Calculated properties

When Cl⁻ formation from gaseous CClBr$_2$ by electron-induced ion-pair dissociation, leaving CBr$_2$⁺ is calculated with ωB97M-V//ωB97X-D3(BJ) (remark: not checked against measurements), the 0 K thermochemical threshold energy is 8.19 eV.
When the etch step (*Si)3Si(CH3) + H2O(g) + H2O(g) → (*Si)3Si(OH) + CH4(g) + H2O(g) (H2O replacing CH3, with a second H2O as the proton's relay) on (111)-oriented Si with 100% of its top-layer atoms carrying one CH$_3$ apiece (1.15 nm² slab model) is calculated with transition-state theory on rev-vdW-DF2//r2SCAN+rVV10 (remark: r2SCAN+rVV10 missed its lab check on barriers), the log base 10 of the per-second reaction rate constant of the adsorbed species at 25 °C is -42.4, the log base 10 of the per-second reaction rate constant of the adsorbed species at 250 °C is -20.8 and the log base 10 of the per-second reaction rate constant of the adsorbed species at 600 °C is -9.4.
We ran DFT (PBEsol) on Hf-alloyed SrTiO$_3$ perovskite with 1 Hf on the Ti sublattice per 4 formula units ((110) thin film with in-plane lattice fixed to that of SrRuO$_3$, P1 symmetry, pseudocubic notation with a ≤ b) (remark: not checked against measurements; for one orientation of the dopants) and found that its a-axis length is 3.933 angstrom, its unit-cell dimension b is 3.937 angstrom, its lattice parameter c is 3.900 angstrom, its volume per f.u. is 60.39 Å3, its mean angle subtended at a shared anion by adjacent octahedral cations is 165.0 degrees and its max. cell-angle deviation from 90° is 1.0 degrees.
We ran optB88-vdW//rev-vdW-DF2 on the surface reaction Sc(C$_2$H$_5$)I$_2$(ads) + H(ads) → ScI$_2$(ads) + C$_2$H$_6$(ads) on Al/Sc-terminated Al$_3$Sc(111) (remark: the same calculation in rev-vdW-DF2 missed its lab check; the saddle is only one stage's, and another may be higher; DFT didn't follow the whole path) and found that its E$_a$ relative to separately adsorbed reactants is 0.80 eV.